DFT results

Within vdW-DF3-opt1, a neutral Ge vacancy (next to 1 C) in Ge3SiC (space group C2/m) (30-atom cell, from the pure elements) (remark: doubtful: it includes the strain energy of another functional's geometry) is found to have an E_f of 1.29 eV.
Within PET-OMAD-S (machine-learned potential), a neutral Au vacancy (site 3 of 3) in Ba2MgAu4Zn3 (space group P-4m2) (30-atom cell, from the pure elements) is found to have an E_f of 1.60 eV.
The neutral Si vacancy (V_{Si}) (site 4 of 7) in ordered Ge0.5625Si0.4375 (space group Pmm2) (32-atom cell, Ge-rich growth conditions) was studied in AM05 (remark: doubtful: it includes the strain energy of another functional's geometry), where its E_f equals 2.53 eV.
A neutral Te-on-S antisite (Te_{S}) (site 2 of 5) in ordered ZnS0.625Te0.375 (space group Cm) (supercell size: 32 atoms, reference: pure elements) was studied in MS-B86bl (remark: doubtful: it includes the strain energy of another functional's geometry), where its E_f equals 0.80 eV.
Within PET-OMat-S (machine-learned potential), a neutral Au-on-Ni antisite (Au_{Ni}) in MgNiAu6 (space group P4/mmm) (supercell size: 32 atoms, reference: pure elements) is found to have an E_f of -0.36 eV.
Within optB88-vdW, a neutral O interstitial in Ga5AlN6 (space group Pmm2) (48-atom cell, from the pure elements) (remark: doubtful: it includes the strain energy of another functional's geometry) is found to have an E_f of 1.77 eV.
A neutral Ni-on-Al antisite (14-fold site) in Ru2NiAl2 (space group I4mm) (25-atom cell, from the pure elements) was studied in DFT-PBEsol, where its E_f equals 1.44 eV.
The neutral O vacancy (V_{O}) (next to 1 Ga and 2 Si) in CuGaSi2O6 (space group R3) (supercell size: 40 atoms, reference: pure elements) was studied in MS-PBEl (remark: doubtful: it includes the strain energy of another functional's geometry), where its E_f equals 4.11 eV.
Neutral interstitial N (N_{i}) in PdZn3 (space group C2/m) (32-atom cell, Pd-rich growth conditions) was studied in WC (remark: doubtful: it includes the strain energy of another functional's geometry), where its E_f equals 1.08 eV.
A neutral Ge vacancy (site 4 of 4) in Ge4SSe3 (space group Pc) (32-atom cell, from the pure elements) was studied in DFT-r2SCAN (remark: doubtful: it includes the strain energy of another functional's geometry), where its E_f equals 1.11 eV.
Within TM, the neutral Te vacancy (V_{Te}) (next to 1 Ag and 3 Ni) in AgNi5Te8 (space group I-4m2) (supercell size: 28 atoms, reference: pure elements) (remark: doubtful: it includes the strain energy of another functional's geometry) is found to have an E_f of 1.05 eV.
Within PET-OMAD-S (machine-learned potential), the neutral Zr vacancy (V_{Zr}) (8-fold site) in Zr5Pb3Te (space group P63/mcm) (supercell size: 36 atoms, reference: pure elements) is found to have an E_f of 1.94 eV.
Within mBEEF, a neutral Mo-on-Al antisite (Mo_{Al}) (site 4 of 4) in NbMoAg2Al4 (space group Pmm2) (supercell size: 32 atoms, reference: pure elements) (remark: doubtful: it includes the strain energy of another functional's geometry) is found to have an E_f of 0.39 eV.
A neutral Se-on-S antisite (Se_{S}) (site 1 of 3) in Cd6S5Se (space group R3) (supercell size: 24 atoms, reference: pure elements) was studied in DFT-HSE06, where its E_f equals 0.07 eV.
The neutral Se vacancy (V_{Se}) (site 2 of 2) in Sc4SiSe3 (space group I4/mmm) (supercell size: 32 atoms, reference: pure elements) was studied in MS-PBEl (remark: doubtful: it includes the strain energy of another functional's geometry), where its E_f equals 3.79 eV.
A neutral Mg-on-Rh antisite (Mg_{Rh}) in MgRh3Zn2O8 (space group R-3m) (supercell size: 28 atoms, reference: pure elements) was studied in DFT-r2SCAN, where its E_f equals -3.46 eV.